First-principles data

compound & symmetry & system & functional & result \\
\hline
Al3As2Sb & I-4m2 & - & GGA-PBEsol & hole mass (harmonic mean over directions) 0.204 m_e; shear modulus (Hill average) 34.94 GPa; Young's modulus (Hill average) 88.88 GPa; elastic constant C11 119.1 GPa; elastic constant C12 27.54 GPa \\
B1 ZnO & - & under uniaxial strain of +2% in the [110] direction & PW91 & energy relative to the unstrained cell 1.764 meV/atom; uniaxial stress, positive in tension 3.265 GPa \\